Simulation summary

[r2SCAN] rhombohedral Ga1 O4 Sc1 Zn1 (space group R3m, no. 160): highest phonon frequency = 704 cm-1, highest longitudinal phonon frequency at gamma = 696 cm-1, mean phonon frequency = 360 cm-1, Debye temperature of the mean phonon frequency = 690 K, widest phonon gap = 0 cm-1, zero point energy = 66.9 meV/atom
[r2SCAN] orthorhombic Li1 N3 Si2 (space group Cmc2_1, no. 36): highest phonon frequency = 1224 cm-1, highest longitudinal phonon frequency at gamma = 1224 cm-1, mean phonon frequency = 573 cm-1, Debye temperature of the mean phonon frequency = 1099 K, widest phonon gap = 22 cm-1, zero point energy = 106.5 meV/atom
[r²SCAN+U] orthorhombic Ca1 Ni2 O5 (space group Pmmn, no. 59) (remark: may be too low, without LO-TO splitting): highest phonon frequency = 837 cm-1
[r2SCAN] hexagonal O3 Sc1 Y1 (space group P6_3cm, no. 185): highest phonon frequency = 714 cm-1, highest longitudinal phonon frequency at gamma = 714 cm-1, mean phonon frequency = 347 cm-1, Debye temperature of the mean phonon frequency = 666 K, widest phonon gap = 0 cm-1, zero point energy = 64.6 meV/atom
[r2SCAN] monoclinic Er1 F1 Na1 O4 P1 (space group C2/m, no. 12): highest phonon frequency = 1182 cm-1, highest longitudinal phonon frequency at gamma = 1182 cm-1, mean phonon frequency = 408 cm-1, Debye temperature of the mean phonon frequency = 783 K, widest phonon gap = 343 cm-1, zero point energy = 76.0 meV/atom
[r2SCAN] PtSi2 (space group Pnnm): highest phonon frequency = 454 cm-1, mean phonon frequency = 239 cm-1, Debye temperature of the mean phonon frequency = 458 K, widest phonon gap = 21 cm-1, zero point energy = 44.4 meV/atom, isochoric specific heat at 298 K = 0.262 J/(g K)
[r2SCAN] wurtzite BeO (space group P63mc): highest phonon frequency = 1112 cm-1, highest longitudinal phonon frequency at gamma = 1112 cm-1, mean phonon frequency = 630 cm-1, Debye temperature of the mean phonon frequency = 1209 K, widest phonon gap = 51 cm-1, zero point energy = 117.2 meV/atom; vs observed: zone-centre LO phonon = 1097 cm⁻¹ (wurtzite (bromellite), E1), Debye temperature = 1261.8 K (wurtzite, 298 K, from elastic constants, Hill average of single-crystal constants, ultrasonic pulse)
[r²SCAN+U] Sr2MnSn2O8 (space group C2/m): highest phonon frequency = 661 cm-1, highest longitudinal phonon frequency at gamma = 654 cm-1, mean phonon frequency = 350 cm-1, Debye temperature of the mean phonon frequency = 671 K, widest phonon gap = 0 cm-1, zero point energy = 65.1 meV/atom